Computed values

rock-salt SrTe (space group Fm-3m) by DFT (PBEsol) → mean atomic volume 36.2 Å³/atom
wurtzite Si$_{0.5}$Ge$_{0.5}$ (space group P6$_{3}$mc) by PET-OMAD-S (machine-learned potential) → mean atomic volume 21.2 Å³/atom
ordered Ge$_{0.125}$Si$_{0.875}$C (space group P3m1), -1% uniaxial strain along [0001] by DFT (PBEsol) → mean atomic volume 10.5 Å³/atom
Ba$_{2}$ZrNbO$_{6}$ (space group Fm$\bar{3}$m) by DFT (PBEsol) → mean atomic volume 14.3 Å³/atom
MgGeN$_{2}$ (magnesium germanium nitride) (space group R3m) by PET-MAD-S 1.6 (machine-learned potential) → mean atomic volume 11.9 Å³/atom
ordered Sn$_{0.125}$Si$_{0.875}$C (space group R3m) by PET-OMAD-S+D3(BJ) (machine-learned potential) → mean atomic volume 10.8 Å³/atom
Ga$_{2}$LuAlO$_{6}$ (space group R3) by SevenNet-0 (machine-learned potential) → mean atomic volume 10.5 Å³/atom
Na$_{2}$PtO$_{6}$ (space group R$\bar{3}$), at 1.5 GPa by DFT (PBE) → mean atomic volume 11.6 Å³/atom
CsW$_{2}$P$_{2}$ (space group I4/mmm) by MACE-MPA-0 (machine-learned potential) → mean atomic volume 22.4 Å³/atom
MoNi (space group P4/mmm), -0.8% biaxial strain in the (001) plane by DFT-LDA → mean atomic volume 12.4 Å³/atom
ordered Al$_{0.5}$Sc$_{0.5}$N (space group C2/m) by DFT (PBE) → mean atomic volume 10.1 Å³/atom
TiNbAl4 (space group Amm2) by DFT (PBE) → mean atomic volume 16.1 Å³/atom